When ordered Ba0.5Ca0.5CoSi in Pmma is calculated with r2SCAN meta-GGA, the average volume per atom is 22.9 Å³/atom.